Simulation summary

[r2SCAN] amorphous Fe55Co24B16Ta5 (remark: a learned potential made the glass): density (d) = 8.459 g/cm³, average number of nearest neighbors per atom = 12.3, mean bond distance = 2.500 Å, formation energy E_f = 0.0254 eV atom⁻¹
[r2SCAN+rVV10] amorphous (SiO2)0.59(B2O3)0.156(CaO)0.254 (remark: a learned potential made the glass): mean bond distance = 1.818 Å, formation energy E_f = -2.94 eV atom⁻¹
[r2SCAN with HSE06's shift] amorphous Si0.76B0.24O1.663N0.145 (remark: a learned potential made the glass): calculated optical gap E_opt from Tauc extrapolation = 6.87 eV, index of refraction (n) for 633 nm light = 1.485
[r2SCAN] Co65B35 glass (at.%) (remark: a learned potential made the glass): density (d) = 7.928 g/cm³, average number of nearest neighbors per atom = 11.9, mean bond distance = 2.325 Å, formation energy E_f = -0.0352 eV atom⁻¹
[r2SCAN with HSE06's shift] amorphous Al78Ta14Zr8 oxide (remark: a learned potential made the glass): calculated optical gap E_opt from Tauc extrapolation = 5.18 eV, index of refraction (n) for 633 nm light = 1.811
[a learned potential] amorphous (Ta2O5)0.45(Al2O3)0.35(La2O3)0.2: mass per unit volume = 6.176 g/cm³, number density = 73.22 atoms/nm³, ⟨CN_cation⟩ = 5.704
[r2SCAN with HSE06's shift] amorphous (Ta2O5)0.8(Al2O3)0.12(Nb2O5)0.08 (remark: a learned potential made the glass): calculated optical gap E_opt from Tauc extrapolation = 4.61 eV, index of refraction (n) for 633 nm light = 2.061
[r2SCAN] amorphous (TiO2)0.534(PbO)0.419(Nb2O5)0.047 (remark: a learned potential made the glass): low-frequency dielectric constant = 26.5
[r2SCAN+rVV10] amorphous (HfO2)0.907(Al2O3)0.093 (remark: a learned potential made the glass): density (d) = 8.753 g/cm³, E-modulus = 169 GPa, ⟨CN_cation⟩ = 6.17, mean bond distance = 2.068 Å, formation energy E_f = -3.66 eV atom⁻¹
[r2SCAN] Ca68Zr20Fe12 glass (at.%) (remark: a learned potential made the glass): density (d) = 2.451 g/cm³, average number of nearest neighbors per atom = 12.1, mean bond distance = 3.628 Å, formation energy E_f = 0.179 eV atom⁻¹
[r2SCAN with HSE06's shift] amorphous (ZnO)0.6(GeO2)0.2(WO3)0.2 (remark: a learned potential made the glass): calculated optical gap E_opt from Tauc extrapolation = 3.93 eV, index of refraction (n) for 633 nm light = 1.931
[r2SCAN] amorphous (ZnO)0.454(GeO2)0.309(WO3)0.206(In2O3)0.031 (remark: a learned potential made the glass): low-frequency dielectric constant = 10.9
[r2SCAN] amorphous (SiO2)0.777(BaO)0.16(K2O)0.064 (remark: a learned potential made the glass): low-frequency dielectric constant = 6.27
[r2SCAN+rVV10] amorphous H42B27N23C8 (mass density 1.964 g cm⁻³) (remark: a learned potential made the glass): E-modulus = 144 GPa, average number of nearest neighbors per atom = 3.55, mean bond distance = 1.512 Å, formation energy E_f = -0.467 eV atom⁻¹, P = 8.1 GPa
[r2SCAN+rVV10] amorphous Ge44Sb20Sn6S30 (remark: a learned potential made the glass): density (d) = 4.721 g/cm³, E-modulus = 43.9 GPa, average number of nearest neighbors per atom = 3.24, mean bond distance = 2.529 Å, formation energy E_f = -0.0530 eV atom⁻¹
[r2SCAN+rVV10] amorphous B43Si32Na25 oxide (remark: a learned potential made the glass): density (d) = 2.196 g/cm³, E-modulus = 40.3 GPa, ⟨CN_cation⟩ = 3.95, mean bond distance = 1.810 Å, formation energy E_f = -2.65 eV atom⁻¹
[r2SCAN with HSE06's shift] amorphous Ge37Se63 (at.%) (remark: a learned potential made the glass): index of refraction (n) for 1550 nm light = 2.661
[HSE06] amorphous Ge7As19Sb7Se67 (at.%) (remark: a learned potential made the glass): calculated band gap (tail states excluded) = 2.22 eV
[r2SCAN with HSE06's shift] amorphous H40N30Si30 at 2.188 g/cm³ (remark: a learned potential made the glass; this method failed a lab check: refractive index): index of refraction (n) for 633 nm light = 1.917
[r2SCAN+rVV10] amorphous Si0.63La0.37O0.558N0.838 (remark: a learned potential made the glass): density (d) = 4.546 g/cm³, E-modulus = 123 GPa, ⟨CN_cation⟩ = 5.09, mean bond distance = 2.152 Å, formation energy E_f = -2.15 eV atom⁻¹
[r2SCAN with HSE06's shift] amorphous Ga21Sb39Te40 (at.%) (remark: a learned potential made the glass): index of refraction (n) for 1550 nm light = 4.552
[r2SCAN+rVV10] amorphous Si0.94Ca0.06O0.079N1.241 (remark: a learned potential made the glass): density (d) = 2.990 g/cm³, E-modulus = 231 GPa, ⟨CN_cation⟩ = 4.17, mean bond distance = 1.813 Å, formation energy E_f = -1.21 eV atom⁻¹
[r2SCAN+rVV10] amorphous Ge50Si8P11S31 (at.%) (remark: a learned potential made the glass): density (d) = 3.758 g/cm³, E-modulus = 51.1 GPa, average number of nearest neighbors per atom = 3.27, mean bond distance = 2.369 Å, formation energy E_f = -0.108 eV atom⁻¹
[r2SCAN] amorphous Hf0.76Al0.24O0.752N0.752 (remark: a learned potential made the glass): low-frequency dielectric constant = 21.7
[r2SCAN+rVV10] amorphous (In2O3)0.183(ZnO)0.308(SnO2)0.272(WO3)0.237 (remark: a learned potential made the glass): density (d) = 6.600 g/cm³, E-modulus = 94.6 GPa, ⟨CN_cation⟩ = 5.30, mean bond distance = 2.035 Å, formation energy E_f = -1.87 eV atom⁻¹
[r2SCAN with HSE06's shift] amorphous Ti55Hf45 oxide (remark: a learned potential made the glass): calculated optical gap E_opt from Tauc extrapolation = 4.17 eV, index of refraction (n) for 633 nm light = 2.294
[r2SCAN+rVV10] amorphous (TiO2)0.625(Bi2O3)0.25(BaO)0.125 (remark: a learned potential made the glass): density (d) = 6.318 g/cm³, E-modulus = 72.8 GPa, ⟨CN_cation⟩ = 5.76, mean bond distance = 2.199 Å, formation energy E_f = -2.61 eV atom⁻¹
[r2SCAN+rVV10] amorphous Ge43Si8Te25Se24 (remark: a learned potential made the glass): density (d) = 4.878 g/cm³, E-modulus = 30.8 GPa, average number of nearest neighbors per atom = 3.02, mean bond distance = 2.553 Å, formation energy E_f = -0.0360 eV atom⁻¹
[r2SCAN] amorphous (ZrO2)0.521(HfO2)0.438(La2O3)0.042 (remark: a learned potential made the glass): low-frequency dielectric constant = 21.5
[r2SCAN+rVV10] amorphous Si18Sb50Te32 (at.%) (remark: a learned potential made the glass): density (d) = 5.461 g/cm³, E-modulus = 27.5 GPa, average number of nearest neighbors per atom = 2.92, mean bond distance = 2.755 Å, formation energy E_f = 0.0907 eV atom⁻¹
[r2SCAN with HSE06's shift] amorphous InGeWOx (In:Ge:W = 51:29:20) (remark: a learned potential made the glass): calculated optical gap E_opt from Tauc extrapolation = 3.72 eV, index of refraction (n) for 633 nm light = 1.981
[r2SCAN with HSE06's shift] amorphous Ge34Si8Se24S34 (at.%) (remark: a learned potential made the glass; this method failed a lab check: Tauc gap, between like materials): calculated optical gap E_opt from Tauc extrapolation = 1.60 eV